Calculated properties

[r2SCAN+SOC] trigonal ScInSnCl6 (P312): r2SCAN+SOC band gap = 2.73 eV
[r2SCAN+SOC] trigonal Cs2Ga2Sb2O7 (P-3m1): r2SCAN+SOC band gap = 3.92 eV
[r2SCAN+SOC] monoclinic KIn2GaBr4 (P2/m): r2SCAN+SOC band gap = 1.73 eV
[r2SCAN+SOC] rhombohedral Ba3LaYS6 (R-3c): r2SCAN+SOC band gap = 2.56 eV
[r2SCAN+SOC] monoclinic C14H10Br2HgN4S2 (C2/c): r2SCAN+SOC band gap = 2.94 eV
[r2SCAN+SOC] C10H18O4Pb (P-1): r2SCAN+SOC band gap = 4.38 eV
[r2SCAN+SOC] trigonal RaCaOsO6 (P312): r2SCAN+SOC band gap = 1.40 eV
[r2SCAN+SOC] monoclinic Ge(BF4)2 (C2/m): r2SCAN+SOC band gap = 5.72 eV
[r2SCAN+SOC] NaNb2PS10 (C2/c): r2SCAN+SOC band gap = 1.84 eV
[r2SCAN+SOC] CaRhF5 (C2/c): r2SCAN+SOC band gap = 1.26 eV
[r2SCAN+SOC] Rb5NpS6 (C2/m): r2SCAN+SOC band gap = 0.41 eV
[r2SCAN+SOC] triclinic C32H18F4 (P-1): r2SCAN+SOC band gap = 2.04 eV
[r2SCAN+SOC] orthorhombic Ca3PdP2 (Pnma): r2SCAN+SOC band gap = 0.37 eV
[r2SCAN+SOC] Sr2CaO3 (P-3m1): r2SCAN+SOC band gap = 3.84 eV
[r2SCAN+SOC] monoclinic Li2SnBr4 (C2/m): r2SCAN+SOC band gap = 2.56 eV
[r2SCAN+SOC] monoclinic Rb2Cd2Te2Se (C2/m): r2SCAN+SOC band gap = 1.72 eV
[r2SCAN+SOC] hexagonal Ba2Cd2As2O (P6_3/mmc): r2SCAN+SOC band gap = 0.67 eV
[r2SCAN+SOC] rhombohedral BaSrTe2 (R-3m): r2SCAN+SOC band gap = 1.73 eV
[r2SCAN+SOC] La2ICl5 (Pm): r2SCAN+SOC band gap = 3.39 eV
[r2SCAN+SOC] monoclinic MgAu2F12 (C2/c): r2SCAN+SOC band gap = 2.46 eV
[r2SCAN+SOC] monoclinic TlNbCl6 (C2/c): r2SCAN+SOC band gap = 2.37 eV
[r2SCAN+SOC] C2H12N6O8S2Zn (I-42d): r2SCAN+SOC band gap = 5.45 eV
[r2SCAN+SOC] AgH3F6 (P-1): r2SCAN+SOC band gap = 0.87 eV
[r2SCAN+SOC] Sr3AsP (C2/c): r2SCAN+SOC band gap = 1.27 eV
[r2SCAN+SOC] orthorhombic Sr2CuSbS5 (Cmc2_1): r2SCAN+SOC band gap = 0.13 eV
[r2SCAN+SOC] tetragonal TlCl2 (I4_1/a): r2SCAN+SOC band gap = 2.28 eV
[r2SCAN+SOC] TlCuO (I-4m2): r2SCAN+SOC band gap = 0.71 eV
[r2SCAN+SOC] rhombohedral Lu2(CN2)3 (lutetium carbodiimide) (R-3c): r2SCAN+SOC band gap = 4.47 eV
[r2SCAN+SOC] Na2ScInO4 (P2/m): r2SCAN+SOC band gap = 3.59 eV
[r2SCAN+SOC] Na2YBiS4 (P2/m): r2SCAN+SOC band gap = 1.92 eV
[r2SCAN+SOC] K2BiScSe4 (P2/m): r2SCAN+SOC band gap = 1.59 eV
[r2SCAN+SOC] Hg2ReO5 (P-1): r2SCAN+SOC band gap = 1.71 eV